Computed values

Q: What does DFT (r2SCAN) give for YPd2Al2 (space group I4/mmm)?
A: The bare Drude plasma energy is 6.30 eV, the minimum principal-axis bare plasma energy ħω_p,min is 4.71 eV, the lowest volume plasmon energy Ep is 14.03 eV, the plasmonic figure of merit −ε′/ε″ at 633 nm is 1.8, the solar absorptance αs (opaque) is 27 % and the T_vis of a 10 nm film is 48 %.